First-principles data

With PBE, we obtain for a neutral Sr-on-Zr antisite in Sr2ZrSnO6 (space group I4/m) (40-atom cell) a M_tot per cell of 2.001 μ_B and a largest atomic spin magnetic moment of 0.217 μ_B.
Calculations on B substituting for Ge (site 1 of 3) in Ge3Si3N8 (space group Cc) (1 in 6) with PBE (remark: doubtful) yield a M_tot per cell of 0.500 μ_B and a largest atomic spin magnetic moment of 0.051 μ_B.
With r²SCAN+D4, we obtain for Sb_S (site 1 of 5) in Zn6S5Se (space group Cm) (1 out of 10) (remark: doubtful: the moment doesn't fit the electron count, so bands are partly filled on this k-mesh) a M_tot per cell of 0.778 μ_B and a largest atomic spin magnetic moment of 0.153 μ_B.
Calculations on N_O in scheelite-type SrWO4 (6.25% N substitution) with LAK yield a M_tot per cell of 1 μ_B and a largest atomic spin magnetic moment of 0.549 μ_B.
Calculations on N_O in CeRuPO (space group P4/nmm) (25% N substitution) with PBEsol (remark: doubtful) yield a M_tot per cell of 1.317 μ_B.
Calculations on C_N (site 2 of 2) in β-Ge3N4 (1 out of 16) with mBJ yield a M_tot per cell of 1 μ_B and a largest atomic spin magnetic moment of 0.439 μ_B.
With HSEsol, we obtain for Re_Mo in 2H-MoS2 (space group P63/mmc) (1 out of 8) (remark: doubtful) a M_tot per cell of 1 μ_B.
With PBE, we obtain for As_Te in Li3SbTe4 (space group P-43m) (1 out of 16) a M_tot per cell of 0.998 μ_B and a largest atomic spin magnetic moment of 0.296 μ_B.
With revPBE, we obtain for neutral V_Pb in rock-salt PbSe (space group Fm-3m) (supercell size: 32 atoms) a M_tot per cell of 0.017 μ_B and a largest atomic spin magnetic moment of 0.001 μ_B.
Calculations on a neutral C vacancy (site 1 of 3) in SnSi4C5 (space group I-4m2) (50-atom cell) with r2SCAN yield a M_tot per cell of 2 μ_B and a largest atomic spin magnetic moment of 0.072 μ_B.
With PBE, we obtain for In_Sn in CdSnO3 (space group R32) (1 out of 6) (remark: doubtful) a M_tot per cell of 1 μ_B.
Calculations on B_Be in NaBeAs (space group P63/mmc) (1 out of 8) with r2SCAN yield a M_tot per cell of 1 μ_B and a largest atomic spin magnetic moment of 0.264 μ_B.